Computed values

S3 Se3 Sn2 Ti1 (P3m1, trigonal), at 2 GPa | r²SCAN+D3(BJ) (remark: without LO-TO splitting) | maximum zone-center phonon frequency (no LO-TO splitting) 361 cm-1
Br1 Cd1 F5 K1 Sb1 (P1, triclinic) | DFT-PBEsol (remark: without LO-TO splitting) | maximum zone-center phonon frequency (no LO-TO splitting) 454 cm-1